Formula, System, Theory, Remark, Result
amorphous InGaZnO₄ with a low mass density of 5.24 g cm⁻³, "Zn atom (bonded to 4 O; 3.68 Å from the defect) at an O vacancy (charge 0; the missing O was bonded to 1 In, 2 Ga and 1 Zn; nearest metals Zn at 1.7 Å, Ga at 1.8 Å, Ga at 1.9 Å, In at 2.5 Å and Zn at 3.7 Å)", DFT (r2SCAN), not checked against measurements; a learned potential made the glass; with the core hole its sign may differ, initial-state Zn 1s binding-energy shift (relative to its element's mean in the defect-free film) 0.10 eV; initial-state Zn 1s binding-energy shift (relative to the same atom without the defect) 0.17 eV
"amorphous Si₄₀C₄₄H₆₀ (SiC:H, [H] = 42 at.%)", "reaction Si-H + H2O → Si-OH + H2 of one molecule with one Si-H bond, at one 1.48 Å bond picked as typical, with the attacked Si bonded to H at 1.48, C at 1.92, C at 1.93 and C at 2.03 Å, and the leaving H to 1 Si, in the product", r2SCAN+rVV10, the glass is a bond-switching model, Bader charge of the attacked Si 2.76 e; Bader charge of the molecule's O -1.46 e